Calculated properties

DD-PBE0 on HSE06 geometries run on monoclinic HfO2, tin dopant on a hafnium site adjacent to an oxygen monovacancy, charge -1, spin 1/2, on the O site with 3 Hf at a mean 2.08 Å, about C1 symmetry, nucleus: O with 2 Hf at 2.00 to 2.09 Å and 1 Sn at 2.12 Å, 2.12 Å from the atom with the most spin finished: isotropic part of the ¹⁷O hyperfine tensor = -35.5 MHz, anisotropic ¹⁷O hyperfine coupling constant b (A∥ = a + 2b) = -5.26 MHz, quadrupolar coupling constant χ of oxygen-17 = -2.09 MHz, Voronoi spin population of the atom = 0.039 electrons
r2SCAN on HSE06 geometries run on α-quartz SiO2, carbon dopant on an oxygen site adjacent to a magnesium dopant on a silicon site, charge -1, spin 1/2, about C1 symmetry, nucleus: O with 1 C at 1.40 Å and 1 Si at 1.60 Å, 1.4 Å from the atom with the most spin (remark: in a test radical the isotropic part was over 25% off the all-electron value) finished: isotropic part of the ¹⁷O hyperfine tensor = -25.8 MHz, anisotropic ¹⁷O hyperfine coupling constant b (A∥ = a + 2b) = -16.4 MHz